Computed values

non-crystalline InGaZnO₄ formed by cooling at 3 kelvin per picosecond, In atom (bonded to 6 O; 2.31 Å from the defect) at an O vacancy (charge +2; the missing O was bonded to 1 In, 1 Ga and 2 Zn; nearest metals Zn at 2.1 Å, Zn at 2.2 Å, Ga at 2.2 Å, In at 2.3 Å and Ga at 2.9 Å)
functional: r2SCAN meta-GGA
remark: such values missed their lab check, which had only other elements; a learned potential made the glass
quadrupole coupling constant C_Q of ¹¹⁵In: -159 MHz
quadrupolar asymmetry: 0.46